Computed values

Task: estimate the r2SCAN meta-GGA result for RhPtCuAl (Pmmm).
Answer: density of states within about 0.2 eV of the Fermi level 0.392 states/eV per atom and mean Fermi velocity 3.839 10⁵ m/s

Task: estimate the DFT-LDA result for the Nb-Mo-Ru compound NbMoRu (No. 129).
Answer: density of states within about 0.2 eV of the Fermi level 0.782 states/eV per atom

Q: What does HSE06 hybrid DFT give for Pb4SiGe3 (P3m1) (-2.25% biaxial strain in the (10-10) plane, other dimensions held)?
A: The density of states within about 0.2 eV of the Fermi level is 0.047 states/eV per atom, the energy relative to the unstrained cell is 11.29 meV/atom and the mean in-plane stress, positive in tension is -2.736 GPa.

Q: What does DFT (PBEsol) give for the Cu-Ta-Al compound CuTaAl6 (No. 123) (in the unit cell of TiTaAl6)?
A: The density of states within about 0.2 eV of the Fermi level is 0.513 states/eV per atom.

Q: What does optB88-vdW give for the strontium gold silicide Sr2Au3Si (No. 166)?
A: The density of states within about 0.2 eV of the Fermi level is 0.372 states/eV per atom.

Q: What does PBEsol+SOC give for the V-Ni-Pd compound V2NiPd5 (No. 139)?
A: The density of states within about 0.2 eV of the Fermi level is 1.201 states/eV per atom, the largest spin moment on one atom is 1.322 μB and the largest orbital moment on one atom, in size is 0.023 μB.

Q: What does LDA+SOC give for the V-Pd-Cu compound VPd2Cu (No. 123)?
A: The density of states within about 0.2 eV of the Fermi level is 0.840 states/eV per atom and the mean Fermi velocity is 3.569 10⁵ m/s.

Q: What does r2SCAN meta-GGA give for the magnesium cobalt oxide MgCoO2 (No. 123) (remark: not the ground state; doubtful: the run may have ended in a false, metastable or unconverged electronic or spin state)?
A: The density of states within about 0.2 eV of the Fermi level is 0.447 states/eV per atom, the mean Fermi velocity is 1.852 10⁵ m/s, the spin polarisation near the Fermi level is -51.24 % and the largest spin moment on one atom is 2.522 μB.

Q: What does HSE06 hybrid DFT give for the Sc-Zr-In compound ScZrIn (No. 107)?
A: The density of states within about 0.2 eV of the Fermi level is 0.509 states/eV per atom, the mean Fermi velocity is 4.518 10⁵ m/s, the shear modulus (Hill average) is 43.45 GPa, the Young's modulus (Hill average) is 111.0 GPa, the elastic constant C11 is 142.0 GPa and the elastic constant C12 is 37.34 GPa.

Q: What does AM05 give for LaY2NC2 (P-3m1) (+2% biaxial strain in the (0001) plane)?
A: The density of states within about 0.2 eV of the Fermi level is 1.075 states/eV per atom, the energy relative to the unstrained cell is 9.479 meV/atom and the mean in-plane stress, positive in tension is 4.290 GPa.

Task: estimate the AM05 result for the Co-Ni-Cu compound CoNiCu (No. 107).
Answer: density of states within about 0.2 eV of the Fermi level 0.897 states/eV per atom, mean Fermi velocity 3.150 10⁵ m/s, spin polarisation near the Fermi level -64.83 % and largest spin moment on one atom 1.620 μB

Task: estimate the r²SCAN+SOC result for the Mn-Ru-Au-Al compound MnRuAuAl (No. 216).
Answer: density of states within about 0.2 eV of the Fermi level 0.401 states/eV per atom, largest spin moment on one atom 3.894 μB and largest orbital moment on one atom, in size 0.034 μB